Computed values

Cs2H4Pd(201) surface in P4_2/mnm, top layer H, then half a layer of Cs, H and Pd, from the bulk band edges / HSE06 / valence band maximum below the vacuum level 5.1 eV